Simulation summary

r2SCAN+rVV10 predicts that a surface N atom (bonded to 2 Si, and to O of the adsorbate; 2.8 Å below the adsorbate-free surface's top heavy atom) beside adsorbed atomic O on amorphous Si2N2O surface bearing 1.7 NH2, 3.4 OH and 3.4 NH nm⁻² (adsorbate coverage of 0.85 per nm²) (remark: one small patch, and a learned potential made the glass; the surface is metastable, as it has a lower form; a bond of the surface opens) has a shortest N–Si bond length of 1.72 Å, a largest bond length d(N–Si) of 1.77 Å and a d(N–O_ads) of 1.49 Å.